DFT results

With DFT (r2SCAN), we obtain for a 2D form of VOBr (in-plane εxx = εyy = +0.75%) an ionization potential of 5.6 eV. With rSCAN, we obtain for a 2D form of SnO an ionization potential of 5.9 eV. With DFT (PBE), we obtain for a 2D form of ordered In₀.₅Ga₀.₅S (in-plane uniaxial ε = +3%, ⊥ shortest lattice translation, other dimensions kept constant) (remark: doubtful) an ionization potential of 6.0 eV. Calculations on a 2D form of MoSeTe (in-plane εxx = εyy = +0.75%) with DFT-LDA (remark: doubtful) yield an ionization potential of 5.1 eV. With PBE+D3(BJ), we obtain for a 2D form of GaSe an ionization potential of 5.8 eV. Calculations on a 2D form of ordered W₀.₅Mo₀.₅Se₂ with DFT (PBE) yield an ionization potential of 5.0 eV. Calculations on a sheet of Sn2SO (+2% biaxial strain in its plane) with PBE+D3(BJ) (remark: doubtful) yield an ionization potential of 5.1 eV. With PBE0@PBE, we obtain for a sheet of GeBiSbTe4 (+3% biaxial strain in its plane) (remark: doubtful) an ionization potential of 5.4 eV. With MS2, we obtain for a 2D form of MnI₂ an ionization potential of 5.6 eV. With PW91, we obtain for a 2D form of InBiSTe₂ (remark: doubtful) an ionization potential of 6.0 eV. With DFT (r2SCAN), we obtain for a sheet of Mo2SSe3 (remark: doubtful) an ionization potential of 5.5 eV. Calculations on a 2D form of PtPdSe₂S₂ (+1.5% uniaxial strain along the shortest lattice vector, other dimensions fixed) with PBEsol+SOC (remark: doubtful) yield an ionization potential of 5.7 eV. With vdW-DF-cx, we obtain for a 2D form of InSe (in-plane εxx = εyy = +1%) an ionization potential of 6.1 eV. Calculations on a 2D form of AlCl₃ with r2SCANh yield an ionization potential of 8.8 eV. With DFT-LDA, we obtain for a sheet of Si3H (-1% biaxial strain in its plane) an ionization potential of 4.6 eV. With DFT (PBE), we obtain for a 2D form of GeSe (uniaxial ΔL/L0 = +1% along the in-plane direction orthogonal to a shortest lattice vector) an ionization potential of 4.2 eV. Calculations on a 2D form of ordered Sb₂S₀.₅Se₂.₅ with DFT (r2SCAN) yield an ionization potential of 5.4 eV. With DFT (PBE), we obtain for a 2D form of W₂MoS₃Se₃ (remark: doubtful) an ionization potential of 5.3 eV. Calculations on a sheet of Ti2S3Se with DFT (PBE) yield an ionization potential of 6.4 eV. Calculations on a 2D form of Sc₂Sb₂S₃Te₂Se with DFT (PBE) (remark: doubtful) yield an ionization potential of 4.7 eV. With PBE0@PBE, we obtain for a 2D form of ordered WS₁.₅Se₀.₅ (in-plane εxx = εyy = +2%) (remark: doubtful) an ionization potential of 6.3 eV. With DFT (PBE), we obtain for a 2D form of CrCl₃ (cell parameters taken from CrBr₃) an ionization potential of 6.9 eV. Calculations on a sheet of Bi4SSe5 with DFT (PBE) (remark: doubtful) yield an ionization potential of 5.9 eV. With DFT (r2SCAN), we obtain for a sheet of HfBr2 an ionization potential of 4.4 eV.